DFT results

Within PET-OMat-S (machine-learned potential), Tl2SiCl6 in Fm-3m, #225 (remark: without LO-TO splitting) is found to have a highest Γ-point phonon frequency of 387 cm^-1. RbSnInBr6 in P312, #149 was studied in DFT-PBEsol, where its ρ equals 3.842 g/cm3, its mean distance to the closest neighbouring atom equals 2.802 angstrom, its unit cell dimension a equals 7.367 angstrom, its c-axis lattice parameter equals 7.341 angstrom and its average bond length from Br to its 2 closest atoms equals 2.825 angstrom.